Simulation summary

SevenNet-0 (machine-learned potential) gives monoclinic platinum nickel germanide PtNiGe (Pm) (ε_[001] = -1%, uniaxial) a volume of 14.3 Å³ per atom.